DFT results

formula & system & theory & remark & result \\
\hline
the reaction cyclo[CH(CH3)CH2CH2CH2CH2]* → cyclo[C(CH3)CH2CH2CH2CH2]* + H* on Rh(111) & - & r2SCAN+rVV10//rev-vdW-DF2 & the same calculation in rev-vdW-DF2 missed its lab check; the slab's lower magnetic state isn't used & transition-state energy relative to the adsorbed reactant 0.72 eV; apparent activation energy relative to the gas-phase reactant -0.26 eV \\
elementary step PFO* + * → PO* + F* on Ru(0001) & - & r2SCAN+rVV10//rev-vdW-DF2 & the same calculation in rev-vdW-DF2 missed its lab check & transition-state energy relative to the adsorbed reactant 0.97 eV \\
cyclo[C(C)CHCHCHCHCH]* → CHCHCHCHCHCC* on Mo(110) & - & rev-vdW-DF2 & this method missed its lab check & transition-state energy relative to the adsorbed reactant 0.76 eV \\
reaction Ir(acac)(CO)2* → Ir(CH3C(O)CC(CH3)O)(CO)2* + H* on Ir(111) precovered with 6.2 CH3 per nm² & 1.61 nm² cell, acac: acetylacetonate & rev-vdW-DF2 & this method missed its lab check on clean surfaces' barriers; the barrier may be too high, as the path starts above the reactants' lowest state & transition-state energy relative to the adsorbed reactant 1.86 eV; apparent activation energy relative to the gas-phase reactant 0.16 eV; ΔΔE_TS (covered − clean, each vs. gas phase) 2.12 eV \\